We ran WC on Hf2CSe (P6_3/mmc, #194) and found that its density of states N(E) averaged over approximately EF ± 0.4 eV is 0.215 states/eV per atom.
When Pt3Pd3S11Cl (P1, #1) (two widely spaced dopants) is calculated with rVV10, the theoretical max. energy gap near EF is 0.332 eV and the theoretical occupied-unoccupied gap is 0.000 eV.
When a Pb_{Hf} center (next to 2 C and 4 N) in Hf3CN2 (P4/mmm, #123) (1/24 substitution) is calculated with r²SCAN+SOC (remark: doubtful: it includes the strain energy of another functional's geometry), the substitution energy is 8.03 eV.
When Ba7Tl13ZnS14 (R3, #146) is calculated with MS1, the maximum site-projected spin moment is 0.106 Bohr magnetons.
We ran DFT-LDA on a B_{C} center in Y4CTe2 (P-1, #2) (1/5 substitution) and found that its density of states N(E) averaged over approximately EF ± 0.4 eV is 0.716 states/eV per atom.
We ran r²SCAN+D3(BJ)-ATM on a N_{O} center (site 2 of 3) in GeS2O8 (C2/m, #12) (1/24 substitution) and found that its net spin magnetisation per cell is 1 Bohr magnetons and its maximum site-projected spin moment is 0.522 Bohr magnetons.
We ran OFR2 on Pd3AgTe (P21/m) and found that its density of states N(E) averaged over approximately EF ± 0.2 eV is 0.383 states/eV per atom.
When Mg2SnGeO6 (C2/m, #12) is calculated with DFT (PBEsol), the electron effective mass is 0.26 m₀.
When vanadium replacing Ge in half-Heusler TiPtGe (25% V doping) is calculated with LAK (remark: doubtful: the moment doesn't fit the electron count, so bands are partly filled on this k-mesh), the net spin magnetisation per cell is 2.763 Bohr magnetons and the maximum site-projected spin moment is 2.032 Bohr magnetons.
We ran DFT (PBEsol) on an Ar_{i}[0] center in Hg2Zn2OF6 (Fd-3m, #227) (44-site supercell, all Δμ = 0 relative to the elemental phases) and found that its formation energy E_f is 3.37 eV.
We ran HSE06 hybrid DFT on a Co_{Ga} center (4-fold site) in Ca2Ga2O5 (Ima2, #46) (12.5% Co doping) and found that its lattice parameter a is 14.61 Å, its b-axis length is 5.562 Å, its length of lattice vector c is 5.363 Å, its average bond length at the dopant site (4 nearest neighbors) is 1.865 Å and its change in cell volume per atom is 0.035 %.
We ran HSE06 hybrid DFT on Co2P2O7 (P21/c) (remark: not the ground state) and found that its theoretical band gap is 4.79 eV.